DFT results

r²SCAN gives Mo (molybdenum) (Im-3m) (tensile loading in the [221] direction, uniaxial stress state) a length of the most stretched Mo–Mo bond at 0% tensile strain of 2.729 Å, a length of the most stretched Mo–Mo bond at 1% tensile strain of 2.755 Å, a length of the most stretched Mo–Mo bond at 2.5% tensile strain of 2.794 Å, a length of the most stretched Mo–Mo bond at 5% tensile strain of 2.861 Å, a length of the most stretched Mo–Mo bond at 7.5% tensile strain of 2.930 Å and a length of the most stretched Mo–Mo bond at 10% tensile strain of 2.998 Å.